{"formula": "BLiSe₂", "sg": "I-42d", "xc": "PET-OMat-S+D3(BJ) (machine-learned potential)", "formation energy [eV per atom]": -0.6}
{"formula": "Ag2SnGeAs2", "sg": "P1", "xc": "PBEsol", "formation energy [eV per atom]": 0.1}
{"formula": "AgSbTe", "sg": "C2/c", "xc": "r2SCAN", "formation energy [eV per atom]": 0.0}
{"formula": "hR24-B₃W", "sg": "R-3m", "xc": "HSE06", "remark": "doubtful: it includes the strain energy of another functional's geometry", "formation energy [eV per atom]": -0.3}
{"formula": "Nb₂Si₆Ti", "sg": "C222", "xc": "PET-MAD-S 1.6 (machine-learned potential)", "formation energy [eV per atom]": -0.5}
{"formula": "ordered ScSBr₀.₅I₀.₅", "sg": "Pmm2", "xc": "HSE06+D3(BJ)", "formation energy [eV per atom]": -2.2}
{"formula": "In₃Ir₂Ta₃", "sg": "P-62m", "xc": "HSE06", "remark": "doubtful: it includes the strain energy of another functional's geometry", "formation energy [eV per atom]": -0.3}
{"formula": "AgCu", "sg": "P4/nmm", "xc": "r2SCAN", "formation energy [eV per atom]": 0.1}